Simulation summary

Crystal, Space group, System, Theory, Remark, Highest zone-center phonon frequency [cm⁻¹]
K2Na3F5, I4/mmm, -, PBEsol, without LO-TO splitting, 358
TlAsI4, Cmmm, on the lattice of TlSbI4, PBEsol, without LO-TO splitting, 162
CuPt-ordered InGaSb2, R3m, -, PET-OMAD-S (machine-learned potential), without LO-TO splitting, 201
ZnSiN2, "P3m1, no. 156", at 9 GPa, LDA, without LO-TO splitting, 1058